Relaxed structures from a DFT study of Te on C's site in B4C (Cm)

They can include metastable forms and reference structures, such as a clean host or a free molecule. Learned potentials proposed many of the starting structures, and made any amorphous part.

A periodic cell (B96C23Te, charge +1, atomic moments summing to 0.6 μB), relaxed in r2SCAN with forces of up to 0.13 eV/Å left:
120
Lattice="-4.8622 0 8.8409 -8.7521 -5.594 -0.0004 8.7521 -5.594 0.0004" pbc="T T T"
B -4.336 -8.406 0.012
B -0.002 -5.596 0.003
B -4.342 -2.779 0.013
B 0.935 -9.744 0.414
B 0.944 -1.47 0.404
B -3.472 -6.967 0.55
B 0.868 -7.028 0.53
B 5.269 -6.938 0.535
B -3.473 -4.222 0.54
B 0.871 -4.164 0.522
B 5.278 -4.243 0.537
B -6.286 -6.521 1.238
B -6.288 -4.694 1.233
B -0.502 -10.263 1.272
B 2.386 -4.695 1.348
B -1.97 -1.902 1.331
B -0.513 -0.963 1.262
B -1.959 -9.298 1.353
B -4.901 -7.498 1.411
B -1.972 -7.493 1.366
B 3.821 -7.472 1.436
B -0.567 -6.497 1.443
B 2.381 -6.499 1.354
B -0.567 -4.685 1.434
B -4.907 -3.691 1.41
B -1.978 -3.697 1.358
B 3.825 -3.708 1.439
B 1.067 -9.736 2.118
B 1.067 -1.491 2.117
B -3.422 -6.971 2.289
B 0.936 -7.029 2.279
B 5.336 -6.963 2.286
B -3.421 -4.213 2.281
B 0.938 -4.176 2.275
B 5.337 -4.216 2.284
B -8.485 -5.651 2.418
B -6.805 -5.606 2.642
B -2.543 -8.381 2.814
B 1.806 -5.598 2.793
B -2.547 -2.792 2.799
B -4.348 -8.391 2.905
B 0.016 -5.601 2.912
B -4.353 -2.797 2.901
C 1.025 -8.429 3.054
C -3.312 -5.589 3.106
C 5.394 -5.589 3.108
C 1.06 -2.77 3.072
B 4.041 -5.592 3.548
B -0.322 -8.622 3.609
B -4.652 -5.589 3.593
B -0.283 -2.817 3.564
C -6.014 -5.594 4.052
C 2.73 -5.59 4.097
C -1.617 -2.813 4.105
C -1.663 -8.323 4.154
Te -9.231 -5.39 4.22
C -5.095 -8.386 4.391
B 1.894 -8.402 4.402
B -2.451 -5.579 4.434
C -0.708 -5.588 4.405
C -5.106 -2.802 4.379
B 1.919 -2.79 4.415
B 6.126 -5.564 4.502
B -5.964 -6.95 4.939
B 2.787 -6.963 4.929
B -5.972 -4.233 4.936
B 2.789 -4.225 4.941
B -1.57 -6.979 4.958
B -1.567 -4.171 4.957
B -1.898 -9.512 5.131
B -1.667 -1.548 5.054
B -4.451 -3.707 5.748
B -4.486 -9.274 5.787
B -4.446 -7.475 5.76
B -0.061 -6.482 5.777
B -0.061 -4.691 5.774
B -4.464 -1.915 5.755
B -7.377 -7.509 5.9
B 1.359 -7.464 5.851
B -3.016 -6.479 5.873
B -3.017 -4.671 5.863
B 1.354 -3.701 5.856
B -7.37 -3.645 5.931
B -3.054 -0.938 5.897
B -3.114 -10.28 5.961
B -8.815 -6.63 5.975
B -8.791 -4.526 6.101
B -5.874 -6.956 6.698
B -1.49 -6.992 6.708
B 2.878 -6.966 6.671
B -5.867 -4.217 6.695
B -1.49 -4.168 6.705
B 2.859 -4.208 6.684
B -1.571 -9.73 6.795
B -1.542 -1.441 6.764
B -5.008 -8.373 7.205
B -0.613 -5.582 7.226
B -4.992 -2.802 7.191
B -6.778 -8.396 7.343
B -11.175 -5.605 7.345
B -9.374 -5.596 7.299
B -2.415 -5.582 7.341
B -6.76 -2.77 7.343
C -5.744 -5.586 7.525
C 3.024 -5.591 7.461
C -1.356 -8.341 7.575
C -1.332 -2.816 7.556
B -2.698 -8.316 8.02
B -7.074 -5.595 8.036
B 1.689 -5.593 7.968
B -2.679 -2.866 7.987
C -4.027 -2.842 8.444
C -4.046 -8.359 8.463
C 0.359 -5.589 8.502
C -8.408 -5.598 8.559
B -4.818 -0.012 8.728
C -7.481 -8.394 8.833
C -11.847 -5.614 8.755
C -3.131 -5.59 8.826
C -7.486 -2.787 8.824

A periodic cell (B96C23Te, charge +2), relaxed in HSE06 with forces of up to 0.20 eV/Å left:
120
Lattice="-4.8622 0 8.8409 -8.7521 -5.594 -0.0004 8.7521 -5.594 0.0004" pbc="T T T"
B -4.346 -8.409 0.012
B -0.003 -5.597 0.006
B -4.346 -2.786 0.011
B 0.929 -9.736 0.418
B 0.93 -1.457 0.418
B -3.483 -6.968 0.541
B 0.862 -7.028 0.53
B 5.266 -6.947 0.532
B -3.482 -4.224 0.54
B 0.862 -4.165 0.53
B 5.266 -4.246 0.532
B -6.301 -6.509 1.246
B -6.3 -4.688 1.244
B -0.524 -10.245 1.272
B -1.979 -9.293 1.337
B -1.978 -1.906 1.333
B -0.525 -0.945 1.273
B -4.913 -7.497 1.412
B -1.988 -7.496 1.353
B 3.818 -7.478 1.437
B -0.577 -6.5 1.442
B 2.377 -6.499 1.356
B -0.575 -4.689 1.439
B 2.378 -4.697 1.353
B -4.914 -3.692 1.414
B -1.989 -3.701 1.355
B 3.817 -3.71 1.44
B 1.045 -9.724 2.134
B 1.044 -1.468 2.133
B -3.43 -6.971 2.281
B 0.931 -7.02 2.279
B 5.332 -6.973 2.28
B -3.43 -4.221 2.28
B 0.933 -4.171 2.279
B 5.331 -4.219 2.279
B -8.508 -5.596 2.432
B -6.816 -5.596 2.654
B -2.555 -8.385 2.795
B 1.802 -5.595 2.8
B -2.555 -2.807 2.794
B -4.354 -8.391 2.905
B 0.011 -5.595 2.92
B -4.355 -2.801 2.904
C 1.054 -8.435 3.078
C -3.312 -5.596 3.106
C 5.397 -5.597 3.095
C 1.054 -2.757 3.08
B 4.037 -5.597 3.528
B -0.293 -8.313 3.552
B -4.655 -5.596 3.593
B -0.294 -2.878 3.552
C -1.629 -8.338 4.105
C -6.019 -5.596 4.057
C 2.732 -5.595 4.096
C -1.631 -2.855 4.104
Te -9.235 -5.597 4.255
C -5.099 -8.388 4.39
B 1.921 -8.4 4.42
B -2.454 -5.598 4.434
C -0.714 -5.596 4.414
C -5.099 -2.804 4.39
B 1.921 -2.794 4.42
B 6.105 -5.599 4.488
B -5.959 -6.956 4.942
B 2.797 -6.964 4.937
B -5.959 -4.238 4.941
B 2.797 -4.229 4.938
B -1.57 -6.994 4.963
B -1.571 -4.2 4.963
B -1.723 -9.582 5.058
B -1.723 -1.609 5.053
B -4.467 -9.278 5.769
B -4.444 -7.486 5.755
B -0.06 -6.493 5.78
B -0.059 -4.704 5.778
B -4.446 -3.712 5.757
B -4.466 -1.92 5.766
B -3.07 -10.271 5.908
B -7.353 -7.532 5.917
B 1.366 -7.473 5.857
B -3.016 -6.499 5.871
B -3.016 -4.691 5.868
B -7.354 -3.656 5.918
B 1.365 -3.716 5.859
B -3.07 -0.919 5.91
B -8.778 -6.656 6.043
B -8.778 -4.536 6.041
B -5.861 -6.967 6.701
B -1.49 -7.008 6.708
B 2.879 -6.973 6.68
B -5.863 -4.225 6.7
B -1.489 -4.183 6.708
B 2.878 -4.219 6.68
B -1.539 -9.737 6.77
B -1.54 -1.454 6.767
B -4.993 -8.383 7.201
B -0.612 -5.595 7.229
B -4.994 -2.809 7.2
B -6.764 -8.411 7.347
B -11.169 -5.596 7.339
B -9.383 -5.594 7.302
B -2.414 -5.596 7.345
B -6.764 -2.781 7.346
C -5.739 -5.596 7.527
C 3.029 -5.597 7.463
C -1.346 -8.363 7.559
C -1.345 -2.828 7.558
B -2.69 -8.313 8.01
B -7.07 -5.596 8.04
B 1.689 -5.595 7.967
B -2.691 -2.878 8.006
C -4.038 -8.356 8.465
C 0.357 -5.596 8.504
C -4.038 -2.836 8.463
C -8.412 -5.595 8.552
B 3.93 -5.598 8.734
C -7.492 -8.4 8.828
C -11.856 -5.596 8.76
C -3.14 -5.596 8.834
C -7.492 -2.793 8.828

A periodic cell (B96C23Te, charge +1, net moment 1 μB), relaxed in HSE06 with forces of up to 0.29 eV/Å left:
120
Lattice="-4.8622 0 8.8409 -8.7521 -5.594 -0.0004 8.7521 -5.594 0.0004" pbc="T T T"
B -4.343 -8.411 0.015
B -0.001 -5.594 0.005
B -4.334 -2.786 0.013
B 0.945 -9.72 0.403
B 0.936 -1.441 0.414
B -3.475 -6.967 0.541
B 0.872 -7.022 0.521
B 5.278 -6.947 0.537
B -3.471 -4.219 0.548
B 0.866 -4.16 0.531
B 5.269 -4.248 0.534
B -6.293 -6.495 1.235
B -6.288 -4.671 1.234
B -0.51 -10.22 1.258
B -1.975 -9.29 1.334
B 2.382 -6.494 1.35
B -1.96 -1.897 1.348
B -0.503 -0.919 1.276
B -4.906 -7.493 1.409
B -1.981 -7.496 1.356
B 3.825 -7.475 1.434
B -0.568 -6.499 1.438
B -0.566 -4.688 1.44
B 2.377 -4.691 1.351
B -4.902 -3.684 1.414
B -1.975 -3.697 1.367
B 3.822 -3.71 1.442
B 1.066 -9.694 2.116
B 1.065 -1.448 2.119
B -3.423 -6.974 2.282
B 0.937 -7.009 2.274
B 5.338 -6.971 2.285
B -3.419 -4.217 2.286
B 0.933 -4.155 2.281
B 5.335 -4.223 2.284
B -8.485 -5.534 2.417
B -6.807 -5.579 2.643
B -2.547 -8.394 2.8
B 1.805 -5.586 2.793
B -2.543 -2.804 2.813
B -4.352 -8.391 2.904
B 0.015 -5.586 2.914
B -4.349 -2.797 2.906
C 1.065 -8.416 3.069
C -3.31 -5.599 3.107
C 5.398 -5.599 3.107
C 1.026 -2.755 3.057
B 4.04 -5.598 3.541
B -0.281 -8.366 3.56
B -4.651 -5.599 3.594
B -0.322 -2.562 3.612
C -1.615 -8.375 4.106
C -6.016 -5.595 4.053
C 2.73 -5.597 4.096
Te -9.234 -5.798 4.211
C -1.665 -2.866 4.156
C -5.109 -8.386 4.384
B 1.92 -8.401 4.416
B -2.449 -5.613 4.436
C -0.712 -5.601 4.409
C -5.099 -2.803 4.393
B 1.895 -2.79 4.405
B 6.131 -5.629 4.501
B -5.973 -6.958 4.938
B 2.788 -6.966 4.941
B -5.962 -4.239 4.938
B 2.789 -4.224 4.929
B -1.565 -7.018 4.958
B -1.573 -4.212 4.96
B -1.664 -9.641 5.057
B -1.885 -1.67 5.128
B -4.452 -7.489 5.747
B -4.466 -9.277 5.757
B -0.064 -6.501 5.775
B -0.062 -4.713 5.774
B -4.45 -3.717 5.76
B -4.486 -1.919 5.781
B -3.05 -10.249 5.896
B -7.369 -7.54 5.929
B 1.355 -7.485 5.855
B -3.016 -6.515 5.869
B -3.016 -4.708 5.871
B -7.377 -3.677 5.902
B 1.36 -3.721 5.856
B -8.814 -4.573 5.966
B -3.111 -0.909 5.962
B -8.797 -6.664 6.098
B -5.866 -6.971 6.696
B -1.488 -7.021 6.705
B 2.86 -6.981 6.683
B -5.875 -4.231 6.696
B -1.491 -4.196 6.709
B 2.88 -4.221 6.671
B -1.539 -9.749 6.764
B -1.573 -1.456 6.797
B -4.992 -8.385 7.192
B -0.612 -5.605 7.227
B -5.007 -2.814 7.203
B -6.761 -8.418 7.344
B -11.176 -5.584 7.346
B -9.376 -5.592 7.3
B -2.414 -5.607 7.343
B -6.778 -2.793 7.343
C -5.74 -5.601 7.524
C 3.029 -5.598 7.46
C -1.325 -8.374 7.555
C -1.353 -2.847 7.573
B -2.676 -8.319 7.985
B -7.073 -5.594 8.033
B 1.691 -5.593 7.966
B -2.697 -2.872 8.017
C -4.024 -8.344 8.444
C 0.36 -5.598 8.503
C -4.047 -2.827 8.462
C -8.409 -5.588 8.558
B 3.936 -5.585 8.729
C -7.489 -8.401 8.828
C -11.85 -5.572 8.757
C -3.135 -5.595 8.83
C -7.483 -2.794 8.836

A periodic cell (B96C23Te), relaxed in HSE06 with forces of up to 0.18 eV/Å left:
120
Lattice="-4.8622 0 8.8409 -8.7521 -5.594 -0.0004 8.7521 -5.594 0.0004" pbc="T T T"
B -4.356 -8.402 0.005
B 0.909 -9.74 0.44
B 0.911 -1.448 0.449
B -3.488 -6.952 0.534
B 0.855 -7.027 0.517
B 5.26 -6.958 0.519
B -3.486 -4.247 0.533
B 0.847 -4.177 0.524
B 5.254 -4.239 0.526
B -0.54 -10.253 1.317
B -1.997 -9.289 1.344
B -2.005 -7.494 1.342
B -6.323 -6.501 1.262
B 2.367 -6.502 1.348
B -6.32 -4.687 1.257
B 2.366 -4.705 1.347
B -1.99 -1.908 1.337
B -0.543 -0.937 1.319
B -4.929 -7.493 1.404
B 3.807 -7.483 1.414
B -0.591 -6.506 1.435
B -0.588 -4.694 1.437
B -4.922 -3.692 1.403
B -1.997 -3.704 1.357
B 3.8 -3.707 1.428
B 1.018 -9.735 2.155
B 1.022 -1.457 2.167
B -3.449 -6.967 2.269
B 0.921 -7.025 2.276
B 5.315 -6.97 2.263
B -3.439 -4.212 2.275
B 0.926 -4.178 2.274
B 5.309 -4.215 2.265
B -8.552 -5.606 2.53
B -6.838 -5.592 2.674
B -2.586 -8.37 2.776
B 1.803 -5.602 2.797
B -2.563 -2.794 2.794
B -4.378 -8.394 2.892
B 0.008 -5.596 2.909
B -4.364 -2.792 2.89
C 1.021 -8.435 3.101
C -3.317 -5.589 3.102
C 5.38 -5.593 3.052
C 1.043 -2.773 3.084
B -0.342 -8.324 3.574
B -4.656 -5.601 3.589
B 4.07 -5.607 3.607
B -0.304 -2.802 3.572
C -1.693 -8.304 4.085
C -6.012 -5.597 4.066
C 2.726 -5.601 4.101
C -1.636 -2.807 4.109
C -5.116 -8.392 4.388
B 1.913 -8.406 4.433
B -2.45 -5.575 4.426
C -0.714 -5.586 4.405
Te -9.168 -5.38 4.422
C -5.102 -2.793 4.38
B 1.905 -2.803 4.429
B 6.048 -5.575 4.475
B -5.968 -6.964 4.949
B -1.586 -6.98 4.949
B 2.787 -6.965 4.944
B 2.782 -4.239 4.945
B -1.873 -9.588 5.002
B -5.914 -4.226 4.95
B -1.561 -4.171 4.955
B -1.7 -1.503 5.02
B -4.451 -7.488 5.749
B -4.489 -9.281 5.766
B -0.069 -6.502 5.775
B -0.061 -4.71 5.773
B -4.401 -3.679 5.751
B -4.458 -1.903 5.751
B -3.141 -10.3 5.878
B -7.364 -7.567 5.935
B 1.365 -7.492 5.867
B -3.023 -6.488 5.862
B -2.999 -4.675 5.858
B 1.367 -3.733 5.869
B -3.105 -0.89 5.871
B -7.278 -3.676 5.96
B -8.755 -6.663 6.117
B -8.323 -4.909 6.375
B -5.854 -6.953 6.701
B -1.499 -7.013 6.697
B 2.885 -6.973 6.688
B -10.167 -4.167 6.669
B -5.756 -4.221 6.701
B -1.488 -4.185 6.702
B 2.873 -4.22 6.69
B -1.547 -1.452 6.756
B -4.991 -8.381 7.202
B -0.622 -5.601 7.221
B -4.949 -2.792 7.196
B -11.221 -5.581 7.317
B -2.425 -5.599 7.337
B -6.761 -8.411 7.354
B -9.508 -5.635 7.4
B -6.721 -2.782 7.356
C -1.325 -8.391 7.509
C -5.771 -5.582 7.513
C 3.024 -5.597 7.482
C -1.352 -2.839 7.547
B -7.272 -5.51 7.593
B -2.672 -8.391 7.965
B 1.681 -5.595 7.969
B -2.688 -2.847 8.009
C -4.017 -8.368 8.461
C 0.347 -5.596 8.497
C -4.028 -2.822 8.486
C -8.436 -5.609 8.578
C -7.499 -8.392 8.829
C -11.883 -5.592 8.769
B -4.931 -5.606 8.834
C -3.163 -5.6 8.825
B 3.909 -5.596 8.77
B -9.211 -2.799 8.831
C -7.482 -2.807 8.828

A periodic cell (B96C23Te, charge -1, net moment 1 μB), relaxed in HSE06 with forces of up to 0.26 eV/Å left:
120
Lattice="-4.8622 0 8.8409 -8.7521 -5.594 -0.0004 8.7521 -5.594 0.0004" pbc="T T T"
B -4.343 -8.405 0.012
B 0.917 -9.746 0.439
B 0.922 -1.454 0.441
B 0.866 -7.022 0.51
B 5.268 -6.959 0.517
B -3.48 -4.255 0.531
B 0.858 -4.176 0.514
B 5.266 -4.241 0.532
B -3.477 -6.962 0.553
B -0.524 -10.265 1.32
B -6.314 -6.512 1.265
B 2.374 -6.494 1.337
B -6.314 -4.695 1.252
B 2.375 -4.7 1.339
B -1.981 -1.911 1.33
B -0.53 -0.948 1.31
B -1.98 -9.294 1.353
B -4.917 -7.502 1.414
B -1.987 -7.499 1.354
B 3.816 -7.48 1.41
B -0.576 -6.505 1.433
B -0.577 -4.694 1.431
B -4.915 -3.693 1.4
B -1.989 -3.706 1.353
B 3.813 -3.711 1.432
B 1.034 -9.736 2.15
B 1.03 -1.467 2.16
B -3.434 -6.977 2.282
B 0.939 -7.026 2.265
B 5.326 -6.969 2.263
B -3.429 -4.212 2.272
B 0.934 -4.179 2.268
B 5.324 -4.22 2.273
B -8.551 -5.638 2.534
B -6.839 -5.597 2.67
B -2.558 -8.375 2.796
B 1.816 -5.6 2.785
B -2.552 -2.792 2.793
B -4.362 -8.401 2.9
B 0.02 -5.604 2.899
B -4.355 -2.79 2.885
C 1.029 -8.402 3.064
C -3.311 -5.588 3.102
C 5.401 -5.599 3.064
C 1.049 -2.78 3.079
B -4.65 -5.602 3.586
B 4.096 -5.603 3.631
B -0.293 -2.77 3.584
B -0.29 -8.605 3.71
C -1.693 -8.311 4.12
C -6.007 -5.598 4.061
C 2.739 -5.595 4.094
C -1.628 -2.793 4.108
C -5.111 -8.394 4.392
B 1.917 -8.4 4.404
B -2.442 -5.571 4.426
C -0.706 -5.589 4.397
Te -9.142 -5.215 4.405
C -5.094 -2.792 4.374
B 1.91 -2.802 4.424
B 6.104 -5.578 4.483
B -5.969 -6.963 4.946
B -1.58 -6.981 4.939
B 2.793 -6.964 4.934
B -5.914 -4.222 4.942
B -1.553 -4.163 4.949
B 2.777 -4.237 4.945
B -1.657 -1.484 5.032
B -1.985 -9.554 5.064
B -4.4 -3.679 5.745
B -4.45 -1.904 5.745
B -4.502 -9.287 5.773
B -4.453 -7.485 5.751
B -0.065 -6.496 5.767
B -0.059 -4.706 5.768
B -3.181 -10.33 5.897
B -7.381 -7.551 5.919
B 1.37 -7.486 5.854
B -3.016 -6.482 5.859
B -2.992 -4.669 5.855
B -7.278 -3.669 5.949
B 1.361 -3.724 5.864
B -3.085 -0.913 5.876
B -8.798 -6.656 6.027
B -8.339 -4.886 6.389
B -1.493 -7.009 6.693
B 2.89 -6.969 6.678
B -5.865 -6.946 6.698
B -10.159 -4.172 6.678
B -5.756 -4.217 6.693
B -1.482 -4.18 6.699
B 2.859 -4.213 6.692
B -1.551 -1.451 6.758
B -4.998 -8.376 7.202
B -0.617 -5.597 7.216
B -4.946 -2.79 7.187
B -11.215 -5.598 7.324
B -2.418 -5.593 7.331
B -6.715 -2.777 7.345
B -6.771 -8.401 7.351
B -9.489 -5.643 7.399
C -1.322 -8.385 7.514
C -5.786 -5.573 7.509
C 3.027 -5.596 7.479
B -7.296 -5.494 7.598
C -1.334 -2.838 7.55
B -2.67 -8.396 7.963
B 1.686 -5.594 7.97
B -2.675 -2.831 7.996
C -4.016 -8.371 8.456
C 0.353 -5.596 8.495
C -4.018 -2.824 8.471
C -8.437 -5.632 8.596
C -7.491 -8.392 8.837
C -11.873 -5.604 8.768
B -4.932 -5.604 8.828
C -3.154 -5.593 8.814
B 3.917 -5.601 8.767
B -9.205 -2.8 8.83
C -7.476 -2.811 8.822

A periodic cell (B96C23Te, charge -2), relaxed in HSE06 with forces of up to 0.26 eV/Å left:
120
Lattice="-4.8622 0 8.8409 -8.7521 -5.594 -0.0004 8.7521 -5.594 0.0004" pbc="T T T"
B 4.375 -8.376 0.022
B 0.034 -5.597 0.002
B 4.375 -2.819 0.027
B 0.904 -9.72 0.414
B 0.905 -1.475 0.415
B -3.499 -6.957 0.532
B 0.931 -7.049 0.492
B 5.268 -6.971 0.515
B -3.497 -4.234 0.528
B 5.265 -4.222 0.517
B 0.929 -4.144 0.493
B -0.535 -10.253 1.266
B -1.991 -9.275 1.316
B -1.979 -7.479 1.342
B -6.36 -6.501 1.283
B 2.413 -6.497 1.345
B -6.359 -4.696 1.279
B 2.414 -4.698 1.343
B -1.979 -3.716 1.342
B -1.988 -1.922 1.314
B -0.535 -0.936 1.268
B -4.939 -7.483 1.422
B 3.815 -7.493 1.43
B -0.527 -6.501 1.426
B -0.526 -4.688 1.424
B -4.938 -3.707 1.422
B 3.812 -3.692 1.436
B 0.962 -9.747 2.169
B 5.302 -6.981 2.237
B 5.296 -4.207 2.235
B 0.962 -1.444 2.168
B -3.428 -6.964 2.272
B 0.983 -7.013 2.265
B -3.426 -4.225 2.269
B 0.985 -4.177 2.267
B -8.676 -5.597 2.586
B -6.937 -5.596 2.711
B -2.547 -8.368 2.787
B 1.923 -5.595 2.807
B -2.544 -2.821 2.785
B -4.347 -8.385 2.902
B 0.072 -5.595 2.91
C 5.371 -5.591 2.94
B -4.347 -2.805 2.9
C 1.072 -8.42 3.069
C -3.312 -5.594 3.115
C 1.073 -2.772 3.07
B -0.251 -8.333 3.608
B -4.67 -5.595 3.561
B -0.249 -2.856 3.61
Te -10.298 -5.589 3.894
C -6.03 -5.595 4.028
C -1.603 -8.271 4.08
C 2.878 -5.595 4.103
B 4.43 -5.6 4.149
C -1.6 -2.917 4.078
B -6.812 -8.373 4.409
C -5.087 -8.357 4.4
B -2.444 -5.595 4.442
C -0.691 -5.594 4.407
B -6.813 -2.819 4.409
C -5.087 -2.833 4.398
B 2.799 -6.961 4.94
B -5.965 -6.928 4.933
B -5.966 -4.264 4.933
B 2.804 -4.229 4.94
B -1.553 -6.974 4.958
B -1.553 -4.215 4.958
B -1.59 -9.505 5.094
B -1.602 -1.684 5.091
B 5.225 -5.614 5.634
B -4.481 -9.13 5.801
B 1.363 -7.504 5.84
B -4.485 -7.396 5.781
B -8.762 -6.465 5.794
B -0.051 -6.494 5.767
B -8.763 -4.726 5.792
B -0.049 -4.7 5.765
B -4.487 -3.799 5.782
B 1.364 -3.683 5.843
B -4.48 -2.063 5.799
B -7.395 -7.466 5.865
B -3.001 -6.487 5.888
B -3 -4.697 5.886
B -7.397 -3.72 5.865
B -2.951 -9.74 6.191
B -2.948 -1.468 6.203
B -5.877 -9.772 6.675
B -10.038 -7.136 6.739
B -1.474 -7.017 6.719
B -5.919 -6.934 6.699
B -5.922 -4.254 6.698
B -1.472 -4.169 6.721
B -10.049 -4.058 6.74
B -5.877 -1.416 6.675
B -5.052 -8.323 7.25
B -11.237 -5.604 7.248
B -9.365 -5.597 7.216
B -0.596 -5.594 7.218
B -6.807 -8.373 7.329
B -2.386 -5.594 7.345
B -5.054 -2.866 7.25
B -6.808 -2.816 7.327
C 3.041 -5.594 7.438
B -2.75 -8.676 7.566
C -1.286 -8.346 7.566
C -5.757 -5.593 7.555
C -1.279 -2.84 7.571
B -2.748 -2.52 7.566
B -7.11 -5.598 8
B 1.707 -5.594 7.956
C -3.978 -8.359 8.417
C -3.979 -2.835 8.419
C -8.438 -5.598 8.53
C 0.375 -5.595 8.499
B 3.933 -5.597 8.733
C -7.514 -8.376 8.822
C -11.869 -5.597 8.754
C -3.103 -5.596 8.821
C -7.517 -2.813 8.818

A periodic cell (B96C23Te, charge -3, net moment 1 μB), relaxed in HSE06 with forces of up to 0.20 eV/Å left:
120
Lattice="-4.8622 0 8.8409 -8.7521 -5.594 -0.0004 8.7521 -5.594 0.0004" pbc="T T T"
B 4.368 -8.377 0.019
B 4.367 -2.817 0.023
B 0.905 -9.721 0.417
B 0.905 -1.473 0.418
B 0.929 -7.051 0.487
B -3.501 -6.958 0.532
B 5.262 -6.974 0.516
B -3.499 -4.233 0.529
B 5.258 -4.219 0.517
B 0.926 -4.14 0.489
B -0.533 -10.257 1.272
B -1.994 -9.278 1.316
B -1.983 -7.483 1.341
B -6.363 -6.5 1.287
B 2.407 -6.497 1.343
B -6.362 -4.697 1.283
B 2.407 -4.697 1.34
B -1.983 -3.712 1.341
B -1.991 -1.918 1.314
B -0.534 -0.932 1.275
B -4.942 -7.483 1.422
B 3.809 -7.496 1.43
B -0.531 -6.502 1.42
B -0.531 -4.686 1.418
B -4.94 -3.708 1.422
B 3.806 -3.69 1.434
B 0.959 -9.75 2.175
B 5.295 -6.978 2.237
B 5.289 -4.211 2.236
B 0.959 -1.442 2.176
B -3.43 -6.968 2.272
B 0.978 -7.016 2.261
B -3.428 -4.223 2.27
B 0.977 -4.174 2.263
B -8.688 -5.596 2.606
B -6.942 -5.596 2.718
B -2.548 -8.372 2.788
B 1.909 -5.594 2.801
B -2.545 -2.817 2.785
B -4.348 -8.39 2.904
B 0.066 -5.595 2.901
C 5.346 -5.593 2.943
B -4.35 -2.8 2.901
C 1.071 -8.416 3.07
C -3.312 -5.595 3.114
C 1.072 -2.775 3.074
B -0.244 -8.363 3.64
B -4.667 -5.594 3.567
B -0.241 -2.821 3.65
Te -10.337 -5.6 3.921
C -6.025 -5.595 4.033
C -1.603 -8.265 4.075
C 2.848 -5.594 4.098
C -1.601 -2.927 4.071
B 4.406 -5.597 4.156
B -6.807 -8.379 4.41
C -5.075 -8.376 4.406
B -2.444 -5.595 4.441
C -0.689 -5.594 4.404
B -6.809 -2.813 4.41
C -5.077 -2.813 4.402
B 2.777 -6.951 4.939
B -5.951 -6.935 4.935
B -5.951 -4.255 4.934
B 2.782 -4.236 4.938
B -1.551 -6.973 4.955
B -1.553 -4.216 4.955
B -1.547 -9.502 5.092
B -1.553 -1.69 5.088
B 5.114 -5.605 5.674
B -4.468 -9.181 5.805
B 1.36 -7.509 5.841
B -4.477 -7.419 5.774
B -8.721 -6.463 5.789
B -0.052 -6.495 5.765
B -8.723 -4.731 5.786
B -0.05 -4.698 5.763
B -4.479 -3.776 5.778
B 1.363 -3.679 5.844
B -4.468 -2.011 5.8
B -7.375 -7.465 5.866
B -3.002 -6.492 5.884
B -3.001 -4.695 5.883
B -7.379 -3.722 5.865
B -2.919 -9.746 6.195
B -2.917 -1.456 6.199
B -10.018 -7.125 6.727
B -1.474 -7.021 6.717
B 2.866 -7.001 6.677
B -5.899 -6.945 6.696
B -5.904 -4.244 6.695
B -1.474 -4.166 6.718
B 2.869 -4.19 6.676
B -10.023 -4.068 6.728
B -5.043 -8.335 7.245
B -11.227 -5.602 7.228
B -9.34 -5.597 7.207
B -0.603 -5.594 7.213
B -5.047 -2.854 7.245
B -6.799 -8.378 7.329
B -2.391 -5.594 7.339
B -6.801 -2.812 7.328
B -2.758 -8.686 7.543
C -5.75 -5.595 7.541
C 3.018 -5.596 7.458
B -2.758 -2.508 7.546
C -1.284 -8.352 7.558
C -1.281 -2.834 7.561
B -7.109 -5.598 7.971
B 1.687 -5.597 7.976
C -3.975 -8.364 8.418
C -3.98 -2.829 8.42
C -8.426 -5.598 8.535
C 0.352 -5.595 8.502
B 3.933 -5.598 8.736
C -7.515 -8.375 8.821
C -11.864 -5.597 8.751
B -4.832 -5.596 8.839
C -3.107 -5.596 8.817
C -7.518 -2.814 8.818
